Simulation summary

The band of the rock of NH2 bonded to Si (2 modes per cell) at the reacting site after the step N-H* + Mo(NtBu)2(NMe2)2 → N-Mo(NtBu)2(NMe2)* + HNMe2 on β-Si3N4(0001) surface terminated with 6.0 NH2 and 6.0 NH per nm² (1.5 nm² surface cell) was studied in r²SCAN+rVV10 (remark: such values missed their lab check in r2SCAN+rVV10; the product may have lower forms), where its harmonic wave number of the lowest-energy mode in the band equals 899 1/cm and its ν̃_harm of the band's highest-wavenumber component equals 923 1/cm.

Within rev-vdW-DF2, Hf(CH3NCH2)* on Si-terminated HfSi(210) (cell axes b < c < a) is found to have a q_Bader(ads) of 0.32 e, a work-function difference between the surface with and without the adsorbate, one adsorbate per 1.07 nm² of -0.43 eV and a top harmonic vibrational frequency of the adsorbed species of 2997 1/cm.